Calculated properties

formula & symmetry & method & remark & hole effective mass (harmonic mean over directions) [m₀] \\
\hline
SnWO5 & I4mm & DFT-r2SCAN & doubtful & 1.500 \\